Simulation summary

formula; method; remark; energy of substitutional Ru above the most favourable Ru configuration there [eV]; excess energy of the Ru_Rh–V_Rh defect complex over the most favorable Ru state there [eV]; energy difference between the Ru interstitial or interstitialcy and the most stable state of Ru there [eV]
Ru diffusion along the fcc Rh Σ3[1-10](112) STGB; RPBE; the same calculation in r2SCAN missed its lab check; 0.00; 1.40; 2.34